DFT results

Task: estimate the r²SCAN result for Pd5Zn6 in Immm.
Answer: ρλ along the worst axis 16.6 ×10⁻¹⁶ Ω m²

Q: What does r2SCAN+U give for rhombohedral zinc chromium titanium oxide (ZnCr2TiO6) in R3?
A: The shear modulus G is 93.7 GPa, the Young's modulus E is 245 GPa, the Poisson's ratio ν is 0.31, the mass density is 5.19 g/cc, the bulk modulus is 211 GPa and the universal elastic anisotropy index is 0.05.

Q: What does r²SCAN give for cubic Sc-Mg-Co compound ScMgCo4 in F-43m?
A: The volume magnetization μ0M is 0.81 T and the spin polarization at the Fermi level is -62 %.

Task: estimate the r²SCAN result for Ca3Ag4Zn4 in C2/m.
Answer: free-carrier plasma energy without interband screening 5.17 eV, minimum unscreened plasma energy over polarizations 4.72 eV, lowest plasmon energy 9.10 eV, −ε′/ε″ (633 nm) 1.9, absorptance averaged over the solar spectrum in the opaque limit 20 % and visible transmittance T_vis at a film thickness of 10 nm 40 %

Q: What does r²SCAN give for RhPdGa in I4mm?
A: The electron occupation of the 4p subshell per gallium atom is 2.0 and the normalized first moment of the occupied Ga 4p projected density of states about EF is -4.30 eV.

Task: estimate the r2SCAN+rVV10 result for monoclinic scandium protactinium bromide (ScPaBr6) in C2/m.
Answer: intralayer electron effective mass 0.75 mₑ, electron density-of-states effective mass 4.5 mₑ, effective density of states for electrons at room temperature 2.4e+20 cm^-3, gap to the next-higher conduction band in the same spin channel 0.03 eV, hole eff. mass 2.0 mₑ and in-plane effective mass of holes 1.4 mₑ

Q: What does r²SCAN give for cubic Cu-Ag-Au compound Cu4AgAu in F-43m?
A: The average Bader volume of Cu is 11.5 Å3, the average Bader volume of Ag is 15.9 Å3 and the average Bader volume of Au is 19.2 Å3.

Q: What does r²SCAN give for hexagonal Nd-Pd-Sn compound NdPdSn in P-62m?
A: The abs. cross section per particle volume (small sphere in water, 400–700 nm) is 12 μm²/μm³ and the abs. cross section per particle volume (small sphere in water, 700–1350 nm) is 3.7 μm²/μm³.

Q: What does r²SCAN give for YPt4 in Imma?
A: The atomic volume is 17.1 Å3/atom.

Task: estimate the r²SCAN result for tetragonal La2Ir4GeAs3 in P-4m2.
Answer: average interband ε₂ between 800 and 2500 nm 24

Q: What does r²SCAN give for TlReO4 in P21/c?
A: The electron occupation of the 2p subshell per oxygen atom is 4.7 and the centre of gravity of the occupied O 2p states with respect to the top of the valence band is -2.65 eV.

Q: What does r²SCAN give for CaCu2GaS4 in I-42m?
A: The elastic modulus c11 is 143 GPa, the elastic modulus c12 is 68.6 GPa, the elastic modulus c13 is 49.8 GPa, the elastic modulus c33 is 55.9 GPa, the elastic modulus c44 is 27.5 GPa and the elastic modulus c66 is 28.1 GPa.

Task: estimate the r2SCAN+rVV10 result for tetragonal K2ReCl4F2 in I4/mmm.
Answer: shortest Re–F bond length 1.95 angstrom, shortest Re–Cl bond length 2.36 angstrom and shortest K–Cl bond length 3.26 angstrom

Q: What does r²SCAN give for monoclinic Sc4CSe2S in P2/m?
A: The free-carrier plasma energy without interband screening is 3.11 eV, the minimum unscreened plasma energy over polarizations is 2.50 eV, the lowest plasmon energy is 18.73 eV, the absorptance averaged over the solar spectrum in the opaque limit is 63 %, the visible transmittance T_vis at a film thickness of 10 nm is 52 % and the energy width ΔE of the hyperbolic window is 0.06 eV.

Q: What does r2SCAN+U give for trigonal FeGeIrO6 in P-31c?
A: The Fermi-level DOS projected onto Fe 3d orbitals (per eV per Fe atom) is 0.014, the Fermi-level DOS projected onto Ge 4s orbitals (per eV per Ge atom) is 0.021, the Fermi-level DOS projected onto Ge 4p orbitals (per eV per Ge atom) is 0.012, the Fermi-level DOS projected onto Ir 5d orbitals (per eV per Ir atom) is 0.78 and the Fermi-level DOS projected onto O 2p orbitals (per eV per O atom) is 0.11.

Q: What does r2SCAN+rVV10 give for monoclinic sodium tantalum telluride (NaTa2Te4) in C2/m?
A: The average QTAIM charge of Na is 0.83 e, the average QTAIM charge of Ta is 1.13 e and the average QTAIM charge of Te is -0.77 e.

Task: estimate the r²SCAN result for ErTm5N6 in C2/m.
Answer: atomic volume 13.7 Å3/atom

Task: estimate the r²SCAN result for monoclinic Y6Ge2SbS3 in C2/m.
Answer: interband ε2 at 0.5 eV 1.4, interband ε2 at 0.75 eV 2.5, interband ε2 at 1 eV 6.3, interband ε2 at 1.25 eV 8.7, interband ε2 at 1.5 eV 9.6 and interband ε2 at 2 eV 9.3

Task: estimate the r²SCAN result for hexagonal Nb4SnGeC2 in P-6m2.
Answer: shear modulus G 86.0 GPa, Young's modulus E 223 GPa, Poisson's ratio ν 0.30, mass density 8.06 g/cc, bulk modulus 183 GPa and universal elastic anisotropy index 0.78

Task: estimate the r²SCAN result for tetragonal Sc-Ni-Rh compound Sc6NiRh in I4/mmm.
Answer: Ni-site Vzz 1.06 ×10²¹ V/m², EFG asymmetry parameter η at the Ni site 0.00, magnitude of the Ni quadrupole coupling constant 4.15 MHz, highest-frequency Ni NQR line 2.07 MHz, Rh-site Vzz -1.08 ×10²¹ V/m² and EFG asymmetry parameter η at the Rh site 0.00

Q: What does r2SCAN shifted to the HSE06 gap give for orthorhombic aluminum sulfide (AlS) in Pnnm?
A: The calculated absorption onset relative to the band gap is 0.15 eV, the direct-transition absorption onset at α = 10 × 10⁴ cm⁻¹ is 3.50 eV, the direct optical absorption coefficient α at λ = 589 nm is 0.00 per μm and the ideal PCE at 0.5 μm absorber thickness (direct transitions only) is 7.1 %.

Task: estimate the r²SCAN result for rhombohedral magnesium cadmium titanium oxide (MgCdTi2O6) in R3.
Answer: energy above the ground-state hull 10 meV/atom, cohesion energy 5.80 eV per atom and mass density 4.97 g/cc

Q: What does r²SCAN give for C15 ScAl2 in Fd-3m?
A: The average Bader volume of Sc is 12.9 Å3 and the average Bader volume of Al is 20.5 Å3.

Q: What does r²SCAN give for orthorhombic Ti-Mo-In compound Ti3MoIn2 in Cmmm?
A: The elastic modulus c11 is 230 GPa, the elastic modulus c12 is 53.6 GPa, the elastic modulus c13 is 104 GPa, the elastic modulus c22 is 233 GPa, the elastic modulus c23 is 107 GPa and the elastic modulus c33 is 159 GPa.

Task: estimate the r²SCAN result for orthorhombic Sr-Ga-Al compound Sr4Ga3Al in Pmm2.
Answer: elastic modulus c44 21.1 GPa, elastic modulus c55 14.1 GPa and elastic modulus c66 26.6 GPa

Q: What does r2SCAN+rVV10 give for CeGdSe4S2 in Amm2?
A: The nearest-neighbour spacing d(Se–Se) is 2.76 angstrom, the shortest Ce–S bond length is 2.86 angstrom and the shortest Gd–S bond length is 2.86 angstrom.

Task: estimate the r²SCAN result for orthorhombic gadolinium bismuth fluoride (GdBiF6) in Amm2.
Answer: atomic volume 13.0 Å3/atom

Q: What does r2SCAN+rVV10 give for CaYBi in I4/mmm?
A: The magnetic moment at the Y site is 0.39 μ_B.

Task: estimate the r²SCAN result for Rb2SiH4 in P21/m.
Answer: E_f -0.18 eV per atom

Q: What does HSE06 give for cubic Na3AsS4 in I-43m?
A: The calculated band gap is 2.69 eV.

Q: What does r2SCAN + SOC give for tetragonal cadmium zinc telluride (CdZnTe2) in I-42d?
A: The VB split-off energy is 0.85 eV, the spin-orbit-induced spin splitting in the valence band is 0.00 meV, the valence-band spin-splitting coefficient α is 0.06 eV Å and the magnitude of the conduction-band spin splitting is 0.00 meV.

Task: estimate the r²SCAN result for orthorhombic yttrium gold silicide (Y2AuSi) in Amm2 (remark: metallic, and in good metals electrons carry most of the heat).
Answer: bulk modulus divided by modulus of rigidity 1.76, longitudinal speed of sound 4.68 km/s, transverse acoustic velocity 2.66 km/s, average sound velocity 2.95 km/s, Debye temp. 308 K and κ_min 0.68 W/m·K